Calculated properties

At the GGA-PBEsol level, WCrB [Pnma] shows a density of states within about 0.4 eV of the Fermi level of 0.673 states/eV per atom.